ZrMo3N4 in No. 164, pressurized to 6 GPa by PBEsol => density of states within about 0.2 eV of the Fermi level 0.370 states/eV per atom